half-Heusler TiRhSb / r2SCAN+D3(BJ)-ATM / E_form -0.95 eV atom⁻¹